DFT results

surface step cyclo-CH2CH2CH2CH2CH* → cyclo-CH2CH2CH2CHCH* + H* on θ-CuAl2(101) (Al/Cu termination); optB88-vdW//rev-vdW-DF2 (remark: the same calculation in rev-vdW-DF2 missed its lab check); activation barrier from the adsorbed reactant 1.12 eV
reaction Ta((CH3)3CN)(N(CH3)2)(NH3)* → Ta((CH3)3CN)(N(CH3)2)(NH2)* + H* on N-terminated ε-TaN(10-11); harmonic transition-state theory on rev-vdW-DF2 (remark: this method missed its lab check on barriers); log10 of the forward rate constant in s⁻¹ (200 °C) 8.3; log10 of the forward rate constant in s⁻¹ (300 °C) 9.0; log10 of the forward rate constant in s⁻¹ (400 °C) 9.6; log10 of the backward rate constant in s⁻¹ (300 °C, per site at unit coverages) -4.2
cubic nickel disilicide in Fm-3m, No. 225, Na in solid solution, chemical-potential range limited by precipitation of the pure elements or by vacancies forming spontaneously, without other compounds as competing phases; optB86b-vdW on r2SCAN geometries (remark: the same calculation in r2SCAN missed its lab check); equilibrium activation energy of diffusion by Si vacancies, from its most stable site (Ni-rich) 1.31 eV; equilibrium activation energy of diffusion by Si vacancies, from its most stable site (Si-rich) 1.80 eV
hydroxylated α-Al2O3(0001), with 15.3 bridging OH per nm², band of the antisymmetric deformation of CH3 bonded to Si (6 modes per cell) at the reacting site before the step O-SiMe3* + TiCl4 → O-TiCl3* + SiMe3Cl (earlier: SiMe3(NMe2) binds at O-H and loses NMe2 as HNMe2), 1.4 nm² cell; DFT-PBEsol (remark: not checked against measurements; rough, from few k-points); infrared intensity (per cell, summed over both in-plane directions) 3.9 km/mol
hexagonal lanthanum sesquioxide, pair made of substitutional fluorine on the oxygen site and substitutional nitrogen on the oxygen site (FO–NO), charge state 0, occupying a 6-coordinated and a 4-coordinated O site, Cs point symmetry; HSE06 at r2SCAN's lattice; mean distance from N to 4 La neighbours (for the defect's N) 2.350 Å; mean distance from F to 6 La neighbours (for the defect's F) 2.812 Å
glassy La2Si2O7, reaction La-O + H2S → La-SH + H-O of one molecule with one La-O bond, site: one bond selected for low TS energy, length: 2.41 Å, attacked La neighbours: 7 O, leaving O neighbours: 1 Si + 2 La, angles to the bond at O: 97°, 121°; rev-vdW-DF2 on r2SCAN+rVV10 geometries (remark: not checked against measurements; a learned potential made the glass; other bonds change too; the search is unsure in glasses with a metal); energy of the molecule beside the bond before it reacts (relative to the free gas and the empty glass) -0.48 eV
tetragonal elemental tantalum in P4_2/mnm, No. 136, carbon interstitial (C_i), p(CH4) = p(H2) = 1 bar, assuming no compound formation; DFT-r2SCAN (remark: this method missed its lab check on heats of solution; beyond the dilute limit, so only a formal value); log10 of the solubility in C atoms per host atom (100 °C) 3.7; log10 of the solubility in C atoms per host atom (400 °C) 4.2; log10 of the solubility in C atoms per host atom (800 °C) 4.7
the reactant complex of the gas-phase silylation Cu(iPr-amd) + SiHCl3 → Cu(SiCl3) + HiPr-amd, singlet; HiPr-amd: N,N'-diisopropylacetamidine, iPr-amd: N,N'-diisopropylacetamidinate; PW6B95-D3(BJ)//ωB97X-D3(BJ) (remark: not checked against measurements); enthalpy at 298 K relative to the separated reactants -85.1 kJ/mol
H2 adsorbed on the clean Ni(111) surface, molecular adsorbate, areal density 1.20 nm⁻²; r2SCAN+rVV10 (remark: partly dissociated, with a bond stretched by over 18%; at best metastable, as a reacted form is lower in r2SCAN+rVV10); deformation energy of the surface 0.05 eV; deformation energy of the adsorbate 0.26 eV; interaction energy of the deformed adsorbate and surface -0.65 eV; nonlocal dispersion term of the adsorption energy -0.07 eV; zero-point energy change on adsorption 0.09 eV; highest harmonic wavenumber of the adsorbate 2610 cm-1
tetragonal zirconium(IV) silicate in I4_1/amd, No. 141, pair made of substitutional lanthanum on the zirconium site and an oxygen-site vacancy (LaZr–VO), charge 0, spin 1/2, about Cs symmetry, nucleus: Zr with 8 O at 2.10 to 2.28 Å, 3.64 Å from the atom with the most spin; r2SCAN on HSE06 geometries (remark: this charge is never the stable one; the isotropic part is numerically unsure by about 3 MHz; the isotropic part lacks core polarization; in a test radical the isotropic part was over 25% off the all-electron value); isotropic ⁹¹Zr hyperfine coupling a -15.1 MHz
amorphous oxide of In and Ga in the atomic ratio 2:1, In atom (bonded to 6 O; 3.19 Å from the defect) at an O vacancy holding two H (charge +2; as one H on metal and a hydroxyl; the missing O was bonded to 1 In and 2 Ga; nearest metals Ga at 2.0 Å, Ga at 2.1 Å, In at 2.4 Å, In at 3.0 Å and Ga at 3.7 Å); LAK on r2SCAN geometries (remark: such values missed their lab check, which had only other elements; a learned potential made the glass; the sign means little, as η is near 1); quadrupole coupling C_Q of ¹¹⁵In 261 MHz
CH2C adsorbed on Al-terminated Ni2Al3(10-11); rev-vdW-DF2; net Bader charge on the adsorbate -2.66 e; work function change on adsorption (one adsorbate per 1.21 nm²) 0.10 eV; highest harmonic wavenumber of the adsorbate 2996 cm-1
an O dangling bond (backed by three Hf) near the interface of amorphous HfO2 on monolayer MoS2, 1.4 Å into the amorphous HfO2 from interface 2, total charge 0, reaction: O-H → bare O + H on a nearby anion; r2SCAN+rVV10 (remark: one path at one site in one model; not checked against measurements); forward barrier 0.36 eV; reverse barrier 0.39 eV; reaction energy (final less initial state) -0.03 eV
4H-carborundum, pair made of substitutional phosphorus on the carbon site and substitutional scandium on the silicon site (PC–ScSi), 4H polytype, charge +1, spin 1/2, on the quasi-cubic site of C and the quasi-cubic site of Si, about Cs symmetry, nucleus: P with 3 Si at 2.14 to 2.16 Å and 1 Sc at 2.43 Å, part of the defect, 3.32 Å from the atom with the most spin; DFT-HSE06 (remark: the isotropic part lacks core polarization); isotropic ³¹P hyperfine coupling a -0.61 MHz; axial ³¹P hyperfine coupling b (A∥ = a + 2b) 2.95 MHz
gaseous Ni(vtms)(CO)3, name: tricarbonyl(vinyltrimethylsilane)nickel; B2GP-PLYP-D3(BJ)//ωB97X-D3(BJ) (remark: not checked against measurements; the double hybrid and the other functionals disagree); vertical ionization energy 9.63 eV; adiabatic ionization energy 9.38 eV
Y/Ta-codoped HfO2 in the antipolar Pbca phase, 6.25 cation% Y and 6.25 cation% Ta, in-plane cell vectors of the polar phase's (001) plane scaled by -2% biaxial strain, own orientation of lowest energy, one special quasi-random Hf28Y2Ta2O64 cell; DFT-r2SCAN (remark: not checked against measurements); energy relative to the polar Pca21 film -43.7 meV per formula unit
am-InGaZnO4 with a surface OH concentration of 6.9 per nm², Cl atom (in ClH2OSi; bonded to Si; accepting an H bond from O) of the adsorbed product of the step O-SiHCl2* + H2O → O-SiHCl(OH)* + HCl (earlier: SiHCl3 binds at O-H and loses Cl as HCl), areal coverage of 0.86 per square nanometer; HSE06 ΔSCF on r2SCAN+rVV10 geometries (remark: not checked against measurements; one small patch, and a learned potential made the glass; the surface is metastable, as it has a lower form; the product may have lower forms); core-level Cl 2p3/2 binding-energy shift (relative to Cl bonded to Si in gaseous SiHCl3) -2.15 eV
amorphous oxide of Ga and Zn in the atomic ratio 1:5, O atom (neighbours Ga at 1.89 Å (which has 3 O), Zn at 1.94 Å (4 O), Zn at 2.08 Å (4 O), Zn at 2.18 Å (4 O); 3.07 Å from the defect) at an O vacancy holding one H (charge 0; as H on metal; the missing O was bonded to 2 Ga and 1 Zn; nearest metals Ga at 1.8 Å, Ga at 1.8 Å, Zn at 1.9 Å, Zn at 3.3 Å and Zn at 3.4 Å); DFT-r2SCAN (remark: not checked against measurements; a learned potential made the glass; it may ionize in a larger cell; this form is never the stable one in HSE06); isotropic ¹⁷O hyperfine coupling -60.0 MHz; principal ¹⁷O hyperfine value (smallest in size) -49.3 MHz; principal ¹⁷O hyperfine value (middle in size) -49.6 MHz; principal ¹⁷O hyperfine value (largest in size) -81.1 MHz
unsaturated bond on a Si atom bonded to three other Si atoms, close to the interface of HfO2 on Si(001), 0.6 Å into the Si from interface 1, the upper (001) face of Si against HfO2, total charge 0, reaction: Si• + NH3 → Si-NH2 + H; r2SCAN + transition-state theory with a kT/h prefactor (remark: one path at one site in one model; the bonds that change differ from those named; the released atom ends up bonded, not free; the products have a lower arrangement; not checked against measurements); log10 of the zero-point-corrected reverse rate per second (at 125 °C) 4.3; log10 of the zero-point-corrected reverse rate per second (at 400 °C) 8.1
glassy As2Se3, one H2 molecule, site of lowest insertion energy in one supercell, nearest atom of the unperturbed glass 2.9 Å from its center, tightest contact H–Se 2.87 Å, thermal motion neglected; r2SCAN+rVV10 (remark: a learned potential made the glass); harmonic wavenumber of the guest with the glass held still (highest mode) 4280 cm-1; harmonic wavenumber of the guest with the glass held still (2nd highest mode) 350 cm-1; harmonic wavenumber of the guest with the glass held still (3rd highest mode) 270 cm-1; harmonic wavenumber of the guest with the glass held still (4th highest mode) 240 cm-1; harmonic wavenumber of the guest with the glass held still (5th highest mode) 210 cm-1; harmonic wavenumber of the guest with the glass held still (6th highest mode) 180 cm-1
gaseous Hf(NMe2)3(OSiH3)⁻, doublet, anion of: tris(dimethylamido)(siloxo)hafnium; ωB97X-D3(BJ) (remark: the ion is at best metastable); largest N-Hf-O angle 166 degrees
amorphous In-Ga-Zn oxide (In:Ga:Zn = 1:1:4), O atom (bonded to 1 In and 2 Ga; 2.96 Å from the defect) at an O vacancy holding one H (charge -1; as H on metal; the missing O was bonded to 1 Ga and 2 Zn; nearest metals Zn at 1.4 Å, Ga at 1.8 Å, Zn at 2.0 Å, Zn at 3.4 Å and In at 3.6 Å); DFT-r2SCAN (remark: not checked against measurements; a learned potential made the glass; it may ionize in a larger cell; metals trap two of the electrons, and in HSE06 such forms are almost never as stable as charge +1; without the cell's charged background, about 0.2 eV higher per unit of positive charge; with the core hole its sign may differ); initial-state O 1s binding-energy shift (relative to its element's mean in the defect-free film) -0.43 eV; initial-state O 1s binding-energy shift (relative to the same atom without the defect) -0.32 eV
B_ad on free-standing ML 2H-MoSe2; DFT-HSE06 (remark: the same atoms are lower as another defect; such sites, shapes and spins missed their lab check); net spin moment (charge +2) 1 μB; distance from the B atom to its nearest neighbour, Se (charge +2) 1.99 Å; height of the B atom above the sheet's outer atomic plane (charge +2) 0.42 Å; Bader charge of the B atom (charge +2) 0.55 e; net spin moment (charge +1) 0.0 μB; distance from the B atom to its nearest neighbour, Se (charge +1) 1.98 Å
lanthanum- and potassium-codoped perovskite SrHfO3, 1 La and 1 K for Sr per 8 formula units, Pm-symmetry configuration, lowest in energy of those found, stress σ = 0, pseudocubic directions with c ≥ b ≥ a; PBEsol on r2SCAN+rVV10 geometries (remark: not checked against measurements); mean Born effective charge of O along a -2.74 e; mean Born effective charge of O along b -2.75 e; mean Born effective charge of O along c -2.75 e